DFT results

When Sr2Eu2In2N (space group I41/amd) is calculated with r²SCAN+rVV10, the magnetic moment is 0.0 μB per atom.
When BaCaBi (space group I4/mmm) is calculated with r²SCAN+rVV10, the magnetic moment is 0.0 μB per atom.